Calculated properties

Within r2SCAN+U shifted to the HSE06 gap, CrTaMoO6 in C2/c is found to have a long-wavelength index of refraction of 2.51, an ε_inf of 6.28, a real refractive index (589 nm) of 2.61, a long-wavelength Δn of 0.167, a birefringence at 589 nm of 0.386 and a lowest photon energy with direct absorption coefficient α_dir ≥ 1 μm⁻¹ of 1.51 eV.

Within r2SCAN shifted to the HSE06 gap, HfCa2O4 in Pbam, orthorhombic is found to have a long-wavelength index of refraction of 1.90, an ε_inf of 3.59, a real refractive index (589 nm) of 1.92, a long-wavelength Δn of 0.040, a birefringence at 589 nm of 0.043 and a V_d of 47.

C17H18OS2 in Iba2, orthorhombic was studied in r2SCAN+rVV10 shifted to the HSE06 gap, where its long-wavelength index of refraction equals 1.76, its ε_inf equals 3.08, its real refractive index (589 nm) equals 1.79, its long-wavelength Δn equals 0.089, its birefringence at 589 nm equals 0.098 and its V_d equals 28.

NiSeO2 in P1 was studied in r2SCAN+U shifted to the HSE06 gap, where its long-wavelength index of refraction equals 2.19, its ε_inf equals 4.78, its real refractive index (589 nm) equals 2.36, its long-wavelength Δn equals 0.181, its birefringence at 589 nm equals 0.240 and its lowest photon energy with direct absorption coefficient α_dir ≥ 1 μm⁻¹ equals 2.54 eV.

Within r2SCAN+rVV10 shifted to the HSE06 gap, VRb2Se2S in C2/m, monoclinic is found to have a long-wavelength index of refraction of 2.15, an ε_inf of 4.61, a real refractive index (589 nm) of 2.36, a long-wavelength Δn of 0.320, a birefringence at 589 nm of 0.523 and a lowest photon energy with direct absorption coefficient α_dir ≥ 1 μm⁻¹ of 2.17 eV.

Within r2SCAN+rVV10 shifted to the HSE06 gap, Cs2Cu2ZrTe4 in C222 is found to have a long-wavelength index of refraction of 2.57, an ε_inf of 6.58, a real refractive index (589 nm) of 2.91, a long-wavelength Δn of 0.142, a birefringence at 589 nm of 0.227 and a lowest photon energy with direct absorption coefficient α_dir ≥ 1 μm⁻¹ of 2.33 eV.

Ba8Sb5I in I-4, tetragonal was studied in r2SCAN+rVV10 shifted to the HSE06 gap, where its long-wavelength index of refraction equals 2.95, its ε_inf equals 8.72, its real refractive index (589 nm) equals 4.29, its long-wavelength Δn equals 0.063, its birefringence at 589 nm equals 0.054 and its lowest photon energy with direct absorption coefficient α_dir ≥ 1 μm⁻¹ equals 1.55 eV.

Within r2SCAN+rVV10 shifted to the HSE06 gap, HfPm2Rb2Se6 in C2/m, monoclinic is found to have a long-wavelength index of refraction of 2.35, an ε_inf of 5.53, a real refractive index (589 nm) of 2.56, a long-wavelength Δn of 0.204, a birefringence at 589 nm of 0.313 and a lowest photon energy with direct absorption coefficient α_dir ≥ 1 μm⁻¹ of 3.07 eV.

Na2ZnSi3O8 in P21 was studied in r2SCAN shifted to the HSE06 gap, where its long-wavelength index of refraction equals 1.55, its ε_inf equals 2.41, its real refractive index (589 nm) equals 1.57, its long-wavelength Δn equals 0.003, its birefringence at 589 nm equals 0.003 and its V_d equals 70.

CrLiGeS3 in P21/m, monoclinic was studied in r2SCAN+rVV10 shifted to the HSE06 gap, where its long-wavelength index of refraction equals 2.94, its ε_inf equals 8.65, its real refractive index (589 nm) equals 3.24, its long-wavelength Δn equals 0.369, its birefringence at 589 nm equals 0.872 and its lowest photon energy with direct absorption coefficient α_dir ≥ 1 μm⁻¹ equals 1.79 eV.

Within r2SCAN shifted to the HSE06 gap, LuBa3B9O18 in P63/m, hexagonal is found to have a long-wavelength index of refraction of 1.67, an ε_inf of 2.79, a real refractive index (589 nm) of 1.68, a long-wavelength Δn of 0.082, a birefringence at 589 nm of 0.085 and a V_d of 70.

VLi2KCl6 in R-3, rhombohedral was studied in r2SCAN+U+rVV10 shifted to the HSE06 gap, where its long-wavelength index of refraction equals 1.68, its ε_inf equals 2.83, its real refractive index (589 nm) equals 1.71, its long-wavelength Δn equals 0.021, its birefringence at 589 nm equals 0.025 and its V_d equals 29.

Within r2SCAN+rVV10 shifted to the HSE06 gap, NpNa3Sb2Se6 in C2/m, monoclinic is found to have a long-wavelength index of refraction of 2.91, an ε_inf of 8.45, a real refractive index (589 nm) of 3.31, a long-wavelength Δn of 0.257, a birefringence at 589 nm of 0.398 and a lowest photon energy with direct absorption coefficient α_dir ≥ 1 μm⁻¹ of 2.34 eV.

Within r2SCAN shifted to the HSE06 gap with spin–orbit coupling, PbSrNa2F6 in R3, rhombohedral is found to have a long-wavelength index of refraction of 1.55, an ε_inf of 2.41, a real refractive index (589 nm) of 1.57, a long-wavelength Δn of 0.007, a birefringence at 589 nm of 0.007 and a V_d of 41.

TcK2Br2F4 in C2/m, monoclinic was studied in r2SCAN shifted to the HSE06 gap, where its long-wavelength index of refraction equals 1.69, its ε_inf equals 2.86, its real refractive index (589 nm) equals 1.73, its long-wavelength Δn equals 0.264, its birefringence at 589 nm equals 0.305 and its V_d equals 28.

C19H16BrNO in P21, monoclinic was studied in r2SCAN+rVV10 shifted to the HSE06 gap, where its long-wavelength index of refraction equals 1.81, its ε_inf equals 3.28, its real refractive index (589 nm) equals 1.87, its long-wavelength Δn equals 0.126, its birefringence at 589 nm equals 0.138 and its V_d equals 18.

ZrDy2S5 in Pnma, orthorhombic was studied in r2SCAN shifted to the HSE06 gap, where its long-wavelength index of refraction equals 2.81, its ε_inf equals 7.90, its real refractive index (589 nm) equals 3.06, its long-wavelength Δn equals 0.069, its birefringence at 589 nm equals 0.106 and its lowest photon energy with direct absorption coefficient α_dir ≥ 1 μm⁻¹ equals 2.50 eV.

Within r2SCAN+rVV10 shifted to the HSE06 gap, BiSiTe3 in R-3, rhombohedral is found to have a long-wavelength index of refraction of 3.72, an ε_inf of 13.9, a real refractive index (589 nm) of 5.30, a long-wavelength Δn of 0.281, a birefringence at 589 nm of 0.899 and a lowest photon energy with direct absorption coefficient α_dir ≥ 1 μm⁻¹ of 1.57 eV.

Within r2SCAN shifted to the HSE06 gap, Cm2O2S in P-3m1 is found to have a long-wavelength index of refraction of 2.30, an ε_inf of 5.31, a real refractive index (589 nm) of 2.38, a long-wavelength Δn of 0.010, a birefringence at 589 nm of 0.010 and a V_d of 23.

SrAgInF6 in P42nm was studied in r2SCAN shifted to the HSE06 gap, where its long-wavelength index of refraction equals 1.48, its ε_inf equals 2.19, its real refractive index (589 nm) equals 1.49, its long-wavelength Δn equals 0.019, its birefringence at 589 nm equals 0.019 and its V_d equals 64.

penroseite (nickel diselenide) was studied in r2SCAN shifted to the HSE06 gap, where its long-wavelength index of refraction equals 3.67, its ε_inf equals 13.5, its real refractive index (589 nm) equals 4.52, its lowest photon energy with direct absorption coefficient α_dir ≥ 1 μm⁻¹ equals 1.62 eV, its computed absorption edge offset above E_g equals 0.01 eV and its lowest photon energy with direct absorption coefficient α_dir ≥ 10 μm⁻¹ equals 1.71 eV.

C8H7CdFO6 in P-1, triclinic was studied in r2SCAN+rVV10 shifted to the HSE06 gap, where its long-wavelength index of refraction equals 1.73, its ε_inf equals 2.99, its real refractive index (589 nm) equals 1.77, its long-wavelength Δn equals 0.223, its birefringence at 589 nm equals 0.253 and its V_d equals 26.

Within r2SCAN+rVV10 shifted to the HSE06 gap, MgSb2Se4 in C2/m, monoclinic is found to have a long-wavelength index of refraction of 3.08, an ε_inf of 9.46, a real refractive index (589 nm) of 3.68, a long-wavelength Δn of 0.381, a birefringence at 589 nm of 0.742 and a lowest photon energy with direct absorption coefficient α_dir ≥ 1 μm⁻¹ of 1.70 eV.

Within r2SCAN+rVV10 shifted to the HSE06 gap, C12H10Cl2HgN2O4 in P-1, triclinic is found to have a long-wavelength index of refraction of 1.82, an ε_inf of 3.32, a real refractive index (589 nm) of 1.87, a long-wavelength Δn of 0.361, a birefringence at 589 nm of 0.403 and a V_d of 22.

Within r2SCAN shifted to the HSE06 gap, CsMgH3 in Pmmn is found to have a long-wavelength index of refraction of 1.78, an ε_inf of 3.17, a real refractive index (589 nm) of 1.83, a long-wavelength Δn of 0.015, a birefringence at 589 nm of 0.017 and a V_d of 24.

Within r2SCAN shifted to the HSE06 gap, CrBeNaS3 in Cmcm, orthorhombic is found to have a long-wavelength index of refraction of 2.48, an ε_inf of 6.13, a real refractive index (589 nm) of 2.79, a long-wavelength Δn of 0.264, a birefringence at 589 nm of 0.558 and a lowest photon energy with direct absorption coefficient α_dir ≥ 1 μm⁻¹ of 2.42 eV.

Within r2SCAN shifted to the HSE06 gap, InNa2K3O4 in P21/c, monoclinic is found to have a long-wavelength index of refraction of 1.69, an ε_inf of 2.86, a real refractive index (589 nm) of 1.74, a long-wavelength Δn of 0.011, a birefringence at 589 nm of 0.012 and a V_d of 20.

C15H12CdN4O4 in P-1 was studied in r2SCAN+rVV10 shifted to the HSE06 gap, where its long-wavelength index of refraction equals 1.76, its ε_inf equals 3.10, its real refractive index (589 nm) equals 1.80, its long-wavelength Δn equals 0.156, its birefringence at 589 nm equals 0.175 and its V_d equals 26.

Ac2YCs3O6 in C2/m, monoclinic was studied in r2SCAN shifted to the HSE06 gap, where its long-wavelength index of refraction equals 1.89, its ε_inf equals 3.59, its real refractive index (589 nm) equals 1.93, its long-wavelength Δn equals 0.043, its birefringence at 589 nm equals 0.046 and its V_d equals 36.

ordered Cs0.4Li0.6I in C2/m, monoclinic was studied in r2SCAN+rVV10 shifted to the HSE06 gap, where its long-wavelength index of refraction equals 1.83, its ε_inf equals 3.37, its real refractive index (589 nm) equals 1.88, its long-wavelength Δn equals 0.009, its birefringence at 589 nm equals 0.011 and its V_d equals 27.

SrZnCl4 in I41/a was studied in r2SCAN+rVV10 shifted to the HSE06 gap, where its long-wavelength index of refraction equals 1.76, its ε_inf equals 3.08, its real refractive index (589 nm) equals 1.78, its long-wavelength Δn equals 0.015, its birefringence at 589 nm equals 0.017 and its V_d equals 45.

Within r2SCAN+rVV10 shifted to the HSE06 gap, NpBaNa2Cl8 in P2/m, monoclinic is found to have a long-wavelength index of refraction of 1.71, an ε_inf of 2.91, a real refractive index (589 nm) of 1.74, a long-wavelength Δn of 0.045, a birefringence at 589 nm of 0.050 and a lowest photon energy with direct absorption coefficient α_dir ≥ 1 μm⁻¹ of 3.56 eV.